DFT results

harmonic transition-state theory on rev-vdW-DF2 predicts that the reaction Ru(C6H6)(chd)* + O* → Ru(cyclo[CH2CHCHCHCHCH])(C6H6)* + OH* on Ru(10-15) precovered with 5.9 O per nm² (1.69 nm² cell, chd: 1,3-cyclohexadiene) (remark: this method missed its lab check on clean surfaces' barriers; the layer rearranges into a higher form than its reference, and a lower one may exist; an adsorbate's ring lies on the surface, and has nearly left its metal; the barrier may be far too high, as the path may not begin at the reactant's lowest pose; the search may have missed a lower arrangement of the layer; may be too fast, as any rise to the separated fragments isn't counted) has a 200 °C forward rate constant per site at unit coverages, log10(k/s⁻¹) of -3.9, a 300 °C forward rate constant per site at unit coverages, log10(k/s⁻¹) of -0.9 and a 400 °C forward rate constant per site at unit coverages, log10(k/s⁻¹) of 1.2.
harmonic transition-state theory on optB88-vdW//rev-vdW-DF2 predicts that CH2F2(ads) → CHF2(ads) + H(ads) on the Rh(100) surface (remark: the same calculation in rev-vdW-DF2 missed its lab check on barriers) has a decadic logarithm of the forward rate coefficient in s⁻¹ at 200 °C of 6.7, a decadic logarithm of the forward rate coefficient in s⁻¹ at 300 °C of 7.5, a decadic logarithm of the forward rate coefficient in s⁻¹ at 400 °C of 8.2, a log10 of the reverse rate constant in s⁻¹ at 300 °C, per site at unit coverages of 5.0 and a log10 of the reaction probability per incident gas molecule at 300 °C of -4.9.
harmonic transition-state theory on optB88-vdW//rev-vdW-DF2 gives the reaction Mo(CH2CHCH2)Cp(CO)2* + O* → Mo(CH2CHCH2)Cp(CO)* + CO2* on Mo(321) precovered with 10.8 O per nm² (periodic surface cell of 1.67 square nanometres) (remark: the same calculation in rev-vdW-DF2 missed its lab check on clean surfaces' barriers; an adsorbed state may be short-lived; it may split as it lands; the barrier may be far too high, as the path may not begin at the reactant's lowest pose; the layer rearranges into a higher form than its reference, and a lower one may exist; only an estimate, as no saddle converged; may be too fast, as any rise to the separated fragments isn't counted) a 200 °C forward rate constant per site at unit coverages, log10(k/s⁻¹) of -13.8, a 300 °C forward rate constant per site at unit coverages, log10(k/s⁻¹) of -9.4 and a 400 °C forward rate constant per site at unit coverages, log10(k/s⁻¹) of -6.2.
harmonic transition-state theory on RPBE//rev-vdW-DF2 gives BH3* → BH2* + H* on Ir(111) precovered with 1.9 hfac nm⁻² (1.61 nm² cell, hfac: hexafluoroacetylacetonate) (remark: no saddle was found on the path) a decadic logarithm of the forward rate coefficient in s⁻¹ at 200 °C of 12.2, a decadic logarithm of the forward rate coefficient in s⁻¹ at 300 °C of 12.6, a decadic logarithm of the forward rate coefficient in s⁻¹ at 400 °C of 12.9 and a log10 of the reverse rate constant in s⁻¹ at 300 °C, per site at unit coverages of 12.7.
harmonic transition-state theory on rev-vdW-DF2 gives the elementary step CH3CCH3* + * → CH3CCH2* + H* on NiAl(100) with Al termination (remark: this method missed its lab check on barriers) a decadic logarithm of the forward rate coefficient in s⁻¹ at 200 °C of 4.4, a decadic logarithm of the forward rate coefficient in s⁻¹ at 300 °C of 5.9, a decadic logarithm of the forward rate coefficient in s⁻¹ at 400 °C of 7.0 and a log10 of the reverse rate constant in s⁻¹ at 300 °C, per site at unit coverages of 1.9.